Computed values

Q: What does r2SCAN give for CoSi in P6₃/mmc, no. 194 (remark: doubtful: it includes the strain energy of another functional's geometry)?
A: The enthalpy of formation is 0.26 eV per atom.
Measurements on CoSi (P213) find a formation enthalpy of -100 kJ/mol (298 K).

Q: What does PBE give for CaLaTi2O6 in Fm-3m (at 3 GPa)?
A: The N(E) within ~0.2 eV of EF is 0.260 states/eV per atom.

Q: What does PBEsol give for Fe₂O₃ in R3̄c, no. 167 (+3% biaxial strain parallel to (0001), zero out-of-plane strain) (remark: doubtful)?
A: The strain energy per atom is 26.99 meV per atom.

Q: What does PBEsol give for SmCuSn in P6₃mc, no. 186?
A: The net magnetic moment μ is 1.83 μB/atom.

Q: What does PBEsol give for GaAl₂N₃ in P3m1, no. 156 (+3% [0001] uniaxial strain, lateral dimensions fixed)?
A: The strain energy per atom is 12.21 meV per atom and the tension-positive uniaxial stress is 12.05 GPa.

Q: What does PBEsol give for antifluorite Li₂Te in Fm3̄m, no. 225?
A: The ρ is 3.506 g/cm3, the average distance from each atom to its closest neighbor is 2.792 Å, the a-axis lattice constant is 6.448 Å and the mean distance d_avg of the 8 nearest atoms from the Te site is 2.792 Å.
When it is measured, the density is 3.39 g/cm³ (fluorite, X-ray) and a = 6.504 Å (antifluorite).

Task: estimate the WC result for sinoite (Si₂N₂O) ((100) plane strained biaxially by +2%).
Answer: directional harmonic mean hole mass ⟨1/mh*⟩⁻¹ 1.944 m₀

Q: What does PBE0 give for PbTiO₃ in P4mm, no. 99?
A: The computed electronic band gap is 3.46 eV.